Calculated properties

When a (010) slab of Ag3SF2 (#71) (4.9 Å thick) is calculated with MS-B86bl, the near-Fermi-level density of states (DOS, window half-width ≈ 0.2 eV) is 0.245 states/eV per atom.
When the point defect Au_Sn in 4H-SnS2 (#186) (1 in every 18 substituted) is calculated with mBEEF (remark: doubtful: it includes the strain energy of another functional's geometry), the substitutional energy is 2.22 eV.
When the neutral point defect V_Pt (next to 2 Ag, 8 Pt and 2 Zr) in ZrPt6Ag (#123) (relative to the pure elements, supercell of 32 atoms) is calculated with DFT (LDA) (remark: doubtful: it includes the strain energy of another functional's geometry), the defect formation enthalpy ΔH_f is 2.04 eV.
We ran DFT-PBEsol on the point defect Sb_Si (site 2 of 2) in Ti5Si4 (#92) (1 in every 16 substituted) and found that its near-Fermi-level density of states (DOS, window half-width ≈ 0.4 eV) is 0.605 states/eV per atom.